La4PS3 in Pm-3m, no. 221 by r2SCAN+rVV10 → C11 206 GPa, C12 25.4 GPa, C44 29.6 GPa